amorphous Ga-Zn oxide (Ga:Zn = 1:5), Zn atom (bonded to 3 O; to 4 O without the defect; 1.51 Å from the defect) at an O vacancy (charge 0; the missing O was bonded to 4 Zn; nearest metals Zn at 1.5 Å, Zn at 1.8 Å, Zn at 1.9 Å, Zn at 2.5 Å and Zn at 3.3 Å)
functional: DFT-r2SCAN
remark: not checked against measurements; a learned potential made the glass; with the core hole its sign may differ
ΔE_B(Zn 1s, initial state) with respect to the pristine-film Zn average: 0.83 eV
ΔE_B(Zn 1s, initial state) with respect to the same site in the defect-free cell: 1.01 eV

amorphous In-Zn oxide (In:Zn = 1:2), Zn atom (bonded to 5 O; 3.44 Å from the defect) at interstitial H (charge +1; as a hydroxyl; nearest metals Zn at 2.5 Å, Zn at 2.6 Å, Zn at 2.6 Å, Zn at 2.7 Å and Zn at 2.9 Å)
functional: DFT-r2SCAN
remark: not checked against measurements; a learned potential made the glass; without the cell's charged background, about 0.2 eV higher per unit of positive charge; with the core hole its sign may differ
ΔE_B(Zn 1s, initial state) with respect to the pristine-film Zn average: -0.53 eV
ΔE_B(Zn 1s, initial state) with respect to the same site in the defect-free cell: 0.00 eV

amorphous In-Ga-Zn oxide (In:Ga:Zn = 2:1:3), Zn atom (bonded to 4 O; 2.62 Å from the defect) at an O vacancy holding one H (charge +1; as H on metal; the missing O was bonded to 1 In and 2 Zn; nearest metals Zn at 1.8 Å, In at 2.0 Å, Zn at 2.6 Å, Zn at 3.4 Å and Zn at 3.4 Å)
functional: DFT-r2SCAN
remark: not checked against measurements; a learned potential made the glass; without the cell's charged background, about 0.2 eV higher per unit of positive charge; with the core hole its sign may differ
ΔE_B(Zn 1s, initial state) with respect to the pristine-film Zn average: 0.79 eV
ΔE_B(Zn 1s, initial state) with respect to the same site in the defect-free cell: 0.68 eV

a-GaZnO (Ga:Zn = 2:1), Zn atom (neighbours O at 1.97, 2.00 and 2.02 Å; H at 1.69 Å; nearest metal Zn at 2.91 Å; 1.69 Å from the defect) at an O vacancy holding one H (charge -1; as H on metal; the missing O was bonded to 2 Ga and 2 Zn; nearest metals Ga at 1.8 Å, Zn at 2.1 Å, Zn at 2.1 Å, Ga at 2.4 Å and Ga at 3.3 Å)
functional: DFT-r2SCAN
remark: not checked against measurements; a learned potential made the glass; metals trap two of the electrons; includes a lasting rearrangement of the glass; without the cell's charged background, about 0.2 eV higher per unit of positive charge; with the core hole its sign may differ
ΔE_B(Zn 1s, initial state) with respect to the pristine-film Zn average: 0.79 eV
ΔE_B(Zn 1s, initial state) with respect to the same site in the defect-free cell: 0.42 eV

a-GaZnO (Ga:Zn = 1:2), Zn atom (bonded to 4 O; 3.57 Å from the defect) at an O vacancy holding one H (charge +1; as H on metal; the missing O was bonded to 3 Ga; nearest metals Ga at 1.8 Å, Ga at 1.9 Å, Ga at 2.5 Å, Zn at 3.4 Å and Zn at 3.6 Å)
functional: DFT-r2SCAN
remark: not checked against measurements; a learned potential made the glass; includes a lasting rearrangement of the glass; without the cell's charged background, about 0.2 eV higher per unit of positive charge; with the core hole its sign may differ
ΔE_B(Zn 1s, initial state) with respect to the pristine-film Zn average: -0.02 eV
ΔE_B(Zn 1s, initial state) with respect to the same site in the defect-free cell: -0.11 eV

a-InZnO (In:Zn = 1:3), Zn atom (bonded to 5 O; 3.64 Å from the defect) at interstitial H (charge -1; as H on metal; nearest metals Zn at 1.6 Å, Zn at 1.7 Å, Zn at 2.7 Å, In at 2.9 Å and Zn at 3.2 Å)
functional: DFT-r2SCAN
remark: not checked against measurements; a learned potential made the glass; usually not the lowest form at this charge; includes a lasting rearrangement of the glass; without the cell's charged background, about 0.2 eV higher per unit of positive charge; with the core hole its sign may differ
ΔE_B(Zn 1s, initial state) with respect to the pristine-film Zn average: 0.07 eV
ΔE_B(Zn 1s, initial state) with respect to the same site in the defect-free cell: 0.03 eV